Calculated properties

formula	case	theory	remark	result
bare W(100)	one impact of a neutral 15 eV He atom, incident along the normal, on a line that passes 1.45 Å from W at the top and 1.35 Å from W 1.5 Å below the top, slab at 0 K, depths below the host's highest atom, negative above it	r2SCAN molecular dynamics	one trajectory, not a mean	net potential-energy increase ΔEp after 243.2 fs 10.19 eV
Si(100)-(2×1), with one NH2 and one H on each dimer, and every NH2 on the same side of the row	recoil ejection of H from the surface, kick along the outward normal to the H atom, which has 1 H-N bond to the surface and is outermost, 1.18 nm² cell at 0 K, one trajectory after a recoil of 5.447 eV	r2SCAN molecular dynamics	-	net potential-energy increase ΔEp after 1.76 fs 1.63 eV; net potential-energy increase ΔEp after 4.1 fs 3.70 eV; net potential-energy increase ΔEp after 8.45 fs 4.61 eV; net potential-energy increase ΔEp after 14.72 fs 4.67 eV; net potential-energy increase ΔEp after 21.06 fs 4.63 eV
initially bare Cu(111), after adding 9.1 Cl per nm²	one impact of a neutral 25 eV Ar atom, incident along the normal, aimed at a point 0.1 Å from the middle of the widest gap between the top atoms, on a line that passes 0.09 Å from Cu 0.5 Å below the top and 1.39 Å from Cu 2.5 Å below the top, slab at 0 K, depths below the host's highest atom, negative above it	r2SCAN molecular dynamics	one trajectory, not a mean	net potential-energy increase ΔEp after 1.2 fs -0.06 eV; net potential-energy increase ΔEp after 7.1 fs -0.03 eV; net potential-energy increase ΔEp after 13 fs 0.17 eV; net potential-energy increase ΔEp after 19 fs 1.17 eV; net potential-energy increase ΔEp after 25.5 fs 12.18 eV; net potential-energy increase ΔEp after 28.3 fs 16.40 eV
bare Pt(111)	one impact of a neutral 6.8 eV Xe atom, incident at 30° from the normal, on a line that passes 1.38 Å from Pt at the top and 1.86 Å from Pt at the top, slab at 0 K, depths below the host's highest atom, negative above it	r2SCAN molecular dynamics	one trajectory, not a mean	net potential-energy increase ΔEp after 368.6 fs 1.16 eV
rearranged form of amorphous SiO2 with F	one impact of a neutral 15 eV Ar atom, incident along the normal, aimed at a point 0.1 Å from the middle of the widest gap between the top atoms, on a line that passes 1.84 Å from F 0.5 Å below the top and 1.56 Å from O 1.2 Å below the top, slab at 0 K, depths below the host's highest atom, negative above it	r2SCAN molecular dynamics	the total energy wasn't well conserved; one trajectory, not a mean; a learned potential made the glass	net potential-energy increase ΔEp after 522.5 fs 2.37 eV; net potential-energy increase ΔEp after 564.5 fs 2.36 eV; net potential-energy increase ΔEp after 606.5 fs 1.87 eV
bare monoclinic HfO2(-111)	one impact of a neutral 50 eV Ar atom, incident along the normal, on a line that passes 0.80 Å from O 1.2 Å below the top and 1.59 Å from Hf 1.2 Å below the top, slab at 0 K, depths below the host's highest atom, negative above it	r2SCAN molecular dynamics	one trajectory, not a mean	net potential-energy increase ΔEp after 25.2 fs 21.40 eV; net potential-energy increase ΔEp after 30.4 fs 18.11 eV; net potential-energy increase ΔEp after 79.3 fs 28.62 eV; net potential-energy increase ΔEp after 173.9 fs 25.46 eV; net potential-energy increase ΔEp after 244.6 fs 24.22 eV; net potential-energy increase ΔEp after 384.7 fs 18.89 eV
H-passivated Si0.5Ge0.5(100)-2×1 (one H on every dimer atom) after an uptake of 0.8 HF/nm²	recoil ejection of GeH2 from the surface, kick along the outward normal to the group GeH2 as a whole, which has 1 Ge-Si and 1 Ge-Ge bonds to the surface and whose Ge lies 1.38 Å below the highest atom, 1.22 nm² cell at 0 K, one trajectory after a recoil of 5.391 eV	r2SCAN molecular dynamics	-	net potential-energy increase ΔEp after 494.8 fs 4.57 eV